2H-aluminum nitride, Al-site Zr complexed with Al-site Zr, charge -1, spin 1/2, about Cs symmetry, nucleus: N with 3 Al at 1.83 to 1.87 Å and 1 Zr at 2.12 Å, 2.12 Å from the atom with the most spin, mean of 2 alike; PBEsol on HSE06 geometries; isotropic ¹⁴N hyperfine coupling a: 0.49 MHz; axial ¹⁴N hyperfine coupling b (A∥ = a + 2b): 1.26 MHz; quadrupole coupling eQVzz/h of ¹⁴N: -0.83 MHz; net spin on the atom (in its Voronoi cell): 0.037 electrons
α-gallium(III) nitride, Ga-site Mn complexed with Ga-site Cd, charge +1, spin 1, about Cs symmetry, nucleus: N with 1 Mn at 1.74 Å, 2 Ga at 2.01 Å and 1 Cd at 2.28 Å, 1.74 Å from the atom with the most spin; hybrid DFT (HSE06); isotropic ¹⁴N hyperfine coupling a: -3.92 MHz; axial ¹⁴N hyperfine coupling b (A∥ = a + 2b): -2.21 MHz; quadrupole coupling eQVzz/h of ¹⁴N: 1.16 MHz; field-gradient asymmetry η: 0.10; net spin on the atom (in its Voronoi cell): -0.060 electrons; net s spin on the atom (in its PAW sphere): -0.004 electrons
boron nitride (BN) (#216), B-site Fe, charge -1, spin 2, about D2d symmetry, nucleus: N with 3 B at 1.50 to 1.51 Å and 1 Fe at 1.84 Å, 1.84 Å from the atom with the most spin, mean of 4 alike; PBEsol on HSE06 geometries (remark: not a gapped ground state in this method); isotropic ¹⁴N hyperfine coupling a: -0.08 MHz; axial ¹⁴N hyperfine coupling b (A∥ = a + 2b): 1.38 MHz; quadrupole coupling eQVzz/h of ¹⁴N: -1.95 MHz; net spin on the atom (in its Voronoi cell): 0.121 electrons
β-silicon nitride (#176), Si-site Tc, charge 0, spin 1/2, about Cs symmetry, nucleus: N with 2 Si at 1.71 Å and 1 Tc at 2.02 Å, 2.02 Å from the atom with the most spin; DD-PBE0 on HSE06 geometries; isotropic ¹⁴N hyperfine coupling a: -5.36 MHz; axial ¹⁴N hyperfine coupling b (A∥ = a + 2b): 0.86 MHz; quadrupole coupling eQVzz/h of ¹⁴N: -2.44 MHz; net spin on the atom (in its Voronoi cell): 0.023 electrons